Simulation summary

ZnInAlS4 [R3m] by r2SCAN+rVV10 → crystallographic density D_x 3.80 g cm⁻³, E_compound − E_competing phases 97 meV per atom, cohesive energy E_c 3.83 eV per atom
Pb2PtO4 [Pbam] by r2SCAN, on the structure from r2SCANh, of the electrons alone, at long wavelengths → r2SCAN refractive index 2.542, r²SCAN-calculated refractive index anisotropy Δn 0.174
TlLaSe2 [R-3m] by Boltzmann equation in r2SCAN → coherence fraction κ_C/(κ_P + κ_C) at 300 K from r2SCAN BTE calculations 6.40 %, ratio of maximum to minimum directional lattice thermal conductivity at 300 K from the Boltzmann transport equation with the r2SCAN functional 1.63, worst-direction phonon thermal conductivity k_ph at 300 K (Boltzmann transport, r2SCAN) 0.78 W/(m·K), mean phonon Γ/ω at 300 K (r2SCAN BTE) 3.68 %, r2SCAN direction-averaged lattice thermal conductivity κ_L at 300 K 1.1 W/(m·K)
HgIn4P4S [R3m] by DFT-r2SCAN → formation energy -0.36 eV per atom
SrZr4(AsO4)6 [R-3] by DFT-r2SCAN → phononic thermal conductivity κ_ph parallel to the crystallographic a axis at 300 K from the BTE at the r2SCAN level 0.95 W/(m·K), r2SCAN lattice thermal conductivity κ_L in the b direction at 300 K from the phonon Boltzmann equation 0.95 W/(m·K), c-axis phonon thermal conductivity κ_ph at T = 300 K (Boltzmann transport equation, r²SCAN meta-GGA) 0.89 W/(m·K), phonon mean free path at 50% cumulative lattice thermal conductivity at 300 K (BTE, r2SCAN) 1.1 nm, average lattice thermal conductivity κ_L at 300 K without isotope scattering (Boltzmann transport equation, r2SCAN) 0.93 W/(m·K), four-phonon scattering fraction for heat-carrying modes at 300 K from the Boltzmann transport equation with r2SCAN 28.8 %
CuHg2AlSe4(110) slab [I-4] by r2SCAN+rVV10 (remark: perhaps lowered by a distortion) → surface energy γ 0.58 J m⁻²
ScTi2Sn [Cmcm] by r2SCAN, from the optical spectrum → Drude plasma energy ħω_p 1.76 eV
BaHfN2 [P4/nmm] by r2SCAN+rVV10 → magnetic moment per atom 0.00 Bohr magnetons per atom
Na3ErI6 [C2] by r2SCAN+rVV10 (remark: without LO-TO splitting) → highest-frequency Γ mode without LO–TO splitting 169 cm-1
high-temperature clinoenstatite (MgSiO3) [C2/c], temperature: 300 by Boltzmann equation in the hybrid HSE06 → mean phonon thermal conductivity at 300 K from Boltzmann transport with the HSE06 hybrid functional 7.49 W/(m·K), lattice thermal conductivity along the least conductive direction at 300 K (BTE, HSE06) 5.54 W/(m·K), max-to-min anisotropy ratio of the phonon thermal conductivity at 300 K from HSE06 BTE calculations 1.96, average phonon linewidth-to-frequency ratio at 300 K from the Boltzmann transport equation with HSE06 1.67 %, wave-like tunneling fraction of κ_L at 300 K from the Boltzmann transport equation with HSE06 8.51 % [expt.: MgSiO3 (enstatite, Pbca): thermal conductivity 4.47 W/(m K) (293 K)]
CsTe4 [P21/c], (001) surface by DFT-r2SCAN → ionization potential 3.76 eV
ordered In0.25Al0.75P [P-43m] by r2SCAN+rVV10 → magnetic moment per atom 0.00 Bohr magnetons per atom